Computed values

At the r²SCAN level, Ba3Ta6Si4O26 (space group P-62m) shows a rms displacement along one axis at 298 K (Ba) of 0.089 Å, a rms displacement along one axis at 298 K (Ta) of 0.062 Å, a rms displacement along one axis at 298 K (Si) of 0.060 Å and a rms displacement along one axis at 298 K (O) of 0.088 Å.
According to r²SCAN, BaSr2Si3O9 (space group P-1) has a rms displacement along one axis at 298 K (Ba) of 0.108 Å, a rms displacement along one axis at 298 K (Sr) of 0.089 Å, a rms displacement along one axis at 298 K (Si) of 0.077 Å and a rms displacement along one axis at 298 K (O) of 0.098 Å.
According to r²SCAN, NaSrRhH6 (space group F-43m) has a rms displacement along one axis at 298 K (Na) of 0.141 Å, a rms displacement along one axis at 298 K (Sr) of 0.097 Å, a rms displacement along one axis at 298 K (Rh) of 0.089 Å and a rms displacement along one axis at 298 K (H) of 0.169 Å.
At the r²SCAN level, cubic Laves phase YNi2 shows a rms displacement along one axis at 298 K (Y) of 0.089 Å and a rms displacement along one axis at 298 K (Ni) of 0.080 Å.
At the r²SCAN+rVV10 level, Cs5Br4Cl (space group Immm) shows a rms displacement along one axis at 298 K (Cs) of 0.188 Å, a rms displacement along one axis at 298 K (Br) of 0.193 Å and a rms displacement along one axis at 298 K (Cl) of 0.196 Å.
At the r²SCAN level, A15 Ta3Sn shows a rms displacement along one axis at 298 K (Ta) of 0.074 Å and a rms displacement along one axis at 298 K (Sn) of 0.073 Å.
At the r²SCAN level, Pr2TiO5 (space group Pnma) shows a rms displacement along one axis at 298 K (Pr) of 0.068 Å, a rms displacement along one axis at 298 K (Ti) of 0.067 Å and a rms displacement along one axis at 298 K (O) of 0.084 Å.
According to r²SCAN, La4Ce3YN8 (space group R-3m) has a rms displacement along one axis at 298 K (La) of 0.070 Å, a rms displacement along one axis at 298 K (Ce) of 0.065 Å, a rms displacement along one axis at 298 K (Y) of 0.069 Å and a rms displacement along one axis at 298 K (N) of 0.094 Å.